NaCa₂OsO₆ (space group P2₁/c, no. 14) by r2SCAN → E_form -2.2 eV atom⁻¹
stannite-type CuZn₂InSe₄ by HSE06+D3 → magnetization M 0.0 μB/atom